Task: estimate the HSE06+D3(BJ) result for C₂₉H₂₃OP in Cc (at 2 GPa) (remark: doubtful: the cell isn't fully relaxed).
Answer: calculated band gap 4.46 eV

Task: estimate the HSE03 result for Ta₂IrAl₅ in C2/m.
Answer: calculated band gap 0.00 eV

Q: What does BEEF-vdW give for In₂Hf₃N₄ in P3̄m1?
A: The calculated band gap is 0.00 eV.

Q: What does PBE0 give for CuAu-ordered CuInS2 in P-4m2 (+1.6% biaxial strain in the (001) plane)?
A: The calculated band gap is 1.25 eV.
In the lab, unstrained CuInS2 (I-42d) shows a band gap of 1.53 eV (bulk).

Task: estimate the RS-DDH result for CsBe₄As₃ in P4/mmm.
Answer: calculated band gap 1.13 eV

Q: What does r2SCAN give for Hf₃ZrFe₄ in P4/mmm (+2.25% [110]/[001] shear strain)?
A: The calculated band gap is 0.00 eV.

Task: estimate the HSE06 result for CdHgSeTe in Pmm2 (+1% biaxial strain in the (010) plane).
Answer: calculated band gap 0.40 eV

Task: estimate the PBEsol result for CoIn2S4 in I-4.
Answer: calculated band gap 0.30 eV

Task: estimate the HSE06 result for Pb₂Cd₄Se₃Te₃ in Cm.
Answer: calculated band gap 1.37 eV

Task: estimate the TASK result for Ta₄Ir₅Sb₅ in I4̄.
Answer: calculated band gap 1.41 eV

Task: estimate the HSE06 result for Co2O3 in Ia-3.
Answer: calculated band gap 2.91 eV
As measured, Co2O3 (phase not stated) has a band gap of 1.8 eV (approximate value).

Q: What does TM give for LaPtAlGe in Cmcm (ε = +2% along [010], all other strain components zero)?
A: The calculated band gap is 0.00 eV.

Task: estimate the HSE06 result for Ga₃AlN₃P in R3m (-1.5% (0001) biaxial strain).
Answer: calculated band gap 0.85 eV

Task: estimate the PBEsol result for YLuAu₆ in Pmm2.
Answer: calculated band gap 0.00 eV

Q: What does vdW-DF-cx give for MgGa in C2/m (ε_[001] = -0.8%, uniaxial)?
A: The calculated band gap is 0.00 eV.

Q: What does HSE06 give for Sr₂MgIn₃ in Cm?
A: The calculated band gap is 0.00 eV.